H-terminated Si(100)-(2×1), one H per dimer atom, with 3.4 HCl per nm² adsorbed, removal of one surface atom as SiCl3(g), 1.18 nm² supercell | HSE06//r²SCAN+rVV10 (remark: not checked against measurements; a rebuilt layer, which a real surface needn't reach; an upper bound) | removal energy at the easiest site found, with any ligands taken from the surface: 2.63 eV
amorphous SiO2 with 4.1 OH per nm², reaction O-H* + Ru(tmm)(CO)3 → O-Ru(CO)3(tmm·H)* (Ru(tmm)(CO)3 = tricarbonyl(trimethylenemethane)ruthenium) at a full inhibitor layer of 1,2,4-triazole (bound by triazole + OH* → C2H2N3* + H2O; 3.4 per nm²), 1.45 nm² cell | rev-vdW-DF2//r²SCAN+rVV10 (remark: not checked against measurements; one patch of a glass that a learned potential made; the slab has a lower form) | reaction energy from the separated reactants to the adsorbed products: 1.78 eV
anatase-phase TiO2 in which 1 Sc and 1 V replace Ti atoms in a cell of 16 formula units, lowest in energy of the arrangements tried, cell shape and volume relaxed, space group P1 | GGA-PBEsol (remark: not checked against measurements) | theoretical VBM–CBM gap: 2.0 eV
Ru(CH3C(O)CC(CH3)O)(acac) adsorbed on Ru/Si-terminated CsCl-type RuSi(110), acac: acetylacetonate | r²SCAN+rVV10//rev-vdW-DF2 (remark: the same calculation in rev-vdW-DF2 missed its lab check) | E_f (vs. Ru(s), CH4(g), H2O(g), H2(g)): 11.43 eV
bixbyite indium(III) oxide, Cl dopant on an O site, charge state +1, free-carrier scattering neglected | HSE06 (partly with r²SCAN force constants) + T-matrix and Boltzmann transport (remark: the same calculation in r2SCAN missed its lab check on dopants that give free carriers; the defect's scattering is probably a little low) | lattice contribution to the thermal conductivity at 300 K with 1 × 10¹⁷ defects per cm³: 12.8 W m-1 K-1 | lattice component of the thermal conductivity at 300 K with 1 × 10¹⁸ defects per cm³: 12.7 W m-1 K-1 | κ_lat(300 K) at a defect concentration of 1×10¹⁹ cm⁻³: 12.6 W m-1 K-1 | lattice thermal conductivity (LTC) with 1 × 10^20 defects/cm^3 at T = 300 K: 11.6 W m-1 K-1 | lattice thermal conductivity at 300 K for a defect concentration of 1 × 10²¹ cm⁻³: 8.09 W m-1 K-1
amorphous InGaZnO4 with a low mass density of 5.53 g cm⁻³, O atom (bonded to 1 In, 1 Ga and 2 Zn; 3.98 Å from the defect) at interstitial H (charge +1; as a hydroxyl; nearest metals Zn at 2.3 Å, Ga at 2.4 Å, Zn at 2.8 Å, Zn at 2.9 Å and Zn at 3.1 Å) | r²SCAN (remark: not checked against measurements; a learned potential made the glass; without the cell's charged background, about 0.2 eV higher per unit of positive charge; with the core hole its sign may differ) | O 1s binding energy shift in the initial-state approximation, relative to the O mean in the pristine film: 0.61 eV | defect-induced initial-state shift in the O 1s binding energy of the same atom: 0.04 eV
O/TiN(111) (1 ML in bulk-continuation N sites, 1/3 of the O present as OH), C atom (bonded to 2 H, C and Ga; one of 3 alike) of intact adsorbed GaEt3, adsorbate coverage of 1.08 per nm² | r²SCAN+rVV10 (remark: an idealized termination) | C-H bond distance: 1.10 angstrom | bonded C–C distance: 1.54 angstrom | C-Ga bond distance: 2.00 angstrom | z − z(top heavy atom of the adsorbate-free surface): 2.8 angstrom
gas-phase dissociative ionization e⁻ + nBuOH → nBu⁺ (rearranged) + OH + 2 e⁻, parent molecule: 1-butanol | PBE0-D3(BJ)//ωB97X-D3(BJ) | thermodynamic threshold energy at 0 K: 10.88 eV
reaction ScF2(g) → ScF(g) + F(g) | B2GP-PLYP-D3(BJ)//ωB97X-D3(BJ) (remark: not checked against measurements) | bond dissociation energy (BDE) at 0 K: 6.50 eV
m-zirconium dioxide, Sn dopant on a Zr site, neutral defects, 1 × 10²⁰ cm⁻³, directionally averaged | PBEsol (partly with r²SCAN force constants) + T-matrix and Boltzmann transport (remark: the same calculation in r2SCAN missed its lab check; the host's anharmonic force constants fit less well than usual) | lattice thermal conductivity κL at 300 K in the mass-only approximation for defect scattering: 10.6 W m-1 K-1 | phonon thermal conductivity at 300 K with defect-induced force-constant changes but no mass difference: 10.3 W m-1 K-1
the gas-phase dissociative ionization e⁻ + SiCl(NH2)3 → SiCl(NH2)2⁺ + NH2 + 2 e⁻ | r²SCAN-D4//ωB97X-D3(BJ) (remark: not checked against measurements) | thermodynamic threshold energy at 0 K: 10.74 eV
atomic Cl adsorbed on bare Ru(10-10), coverage 1.09 per nm² | r²SCAN+rVV10 (remark: this method missed its lab check) | adsorption energy E_ads (negative = exothermic): -4.17 eV | adsorption energy E_ads, with ½ E(Cl2) as the adsorbate reference: -2.86 eV
amorphous 3:2:1 indium-gallium-zinc oxide, Ga atom (bonded to 5 O; 3.68 Å from the defect) at interstitial H (charge -1; as H on metal; nearest metals In at 1.9 Å, In at 1.9 Å, Zn at 2.7 Å, In at 3.2 Å and In at 3.3 Å) | LAK on r²SCAN geometries (remark: such values missed their lab check; a learned potential made the glass; usually not the lowest form at this charge) | NQCC C_Q for Ga-71: -16.3 MHz
oxygen vacancy near the interface of nitridation-treated SiO2 on the polar surfaces of 4H-SiC, 3.4 Å into the amorphous SiO2 from interface 2, the C face, (000-1), of 4H-SiC against nitrided SiO2, at a site bonded to 2 Si, Fermi level at the VBM of 4H-SiC, against O2 molecules | HSE (remark: one site in one model; not checked against measurements) | defect formation energy E_f for q = 0: 4.81 eV
cubic indium phosphide [F-43m, No. 216], F interstitial, [defect] = 1×10²⁰ cm⁻³, q = -1, ignoring scattering from mobile carriers | r²SCAN + T-matrix and Boltzmann transport (remark: this method missed its lab check on dopants that give free carriers; the defect's scattering is probably a little low) | lattice thermal conductivity reduction at 300 K: 45 % | increase in inverse thermal conductivity at 300 K: 13 m K/kW
β-Si3N4 [P63/m], O on N's site next to interstitial O, in its lowest form at each charge | HSE (remark: its two charges lie on unlike sites or axes; not checked against measurements) | ε(-1/-3) − E_VBM at ΔV/V = -1.5% (hydrostatic): 5.601 eV | ε(-1/-3) − E_VBM at ΔV/V = +1.5% (hydrostatic): 5.522 eV | (-1/-3) charge transition level above the VBM at -1% strain under uniaxial stress along [100], most favorable defect orientation: 5.559 eV | (-1/-3) charge transition level above the VBM at +1% strain under uniaxial stress along [100], most favorable defect orientation: 5.564 eV